Calculated properties

Crystal & System & Method & Remark & Result \\
\hline
α-cristobalite SiO2(101) with 4.9 single silanols per nm² & band of the antisymmetric C-H stretch of CH2 bonded to C and O (3 modes per cell) at the reacting site after the step O-H* + Hf(OEt)4 → O-Hf(OEt)3* + EtOH, 1.6 nm² cell & r2SCAN+rVV10 & such values missed their lab check in r2SCAN+rVV10; the product may have lower forms & mean harmonic wavenumber weighted by IR intensity 3018 cm^-1; anharmonic vibrational frequency in the Morse approximation 2885 cm^-1; harmonic frequency of the deuterated isotopologue (D replacing H) 2242 cm^-1 \\
Si(110) with adsorbed H covering the rest of the surface & band of the Si-H stretch of SiH bonded to two Cl and Ge (one mode per cell) at the reacting site after the step SiHCl3(g) → SiHCl2* + Cl* (at two bonded surface atoms (bare Ge and bare Ge)), cell area 1.3 nm² & rev-vdW-DF2 & the product may have lower forms & harmonic vibrational wavenumber ν̃ 2175 cm^-1 \\